DFT results

RbLiH2 (P4/mmm) by DFT-PBE → conduction-band effective mass 0.59 m₀
HfPtS<sub>2</sub>Se<sub>2</sub> (Pm), +6.75% shear deformation between [010] and [100] by DFT-PBEsol (remark: doubtful: the gap is so narrow that the bands may be inverted) → conduction-band effective mass 0.51 m₀